First-principles data

Compound; Space group; Case; Method; Substitution energy [eV]
SiGe; Imm2; P substituting for Ge (next to 3 Ge and 1 Si), under -1% of biaxial strain in the (001) plane ({10-10} on the underlying hexagonal axes), 1 in 16; PET-OMAD-S (machine-learned potential); 0.3